Ti15Ga5Sn4 (No. 46), N_i defect / r²SCAN / N–host binding energy for a single guest atom 2.17 eV / relaxation volume of one N interstitial 9.3 Å³ / Δμ_tot of the cell upon incorporation of a single N atom 3.96 Bohr magnetons
YZrAl (I4/mmm), interstitial N / r²SCAN / N–host binding energy for a single guest atom 3.89 eV / relaxation volume of one N interstitial 6.6 Å³ / Δμ_tot of the cell upon incorporation of a single N atom 0.13 Bohr magnetons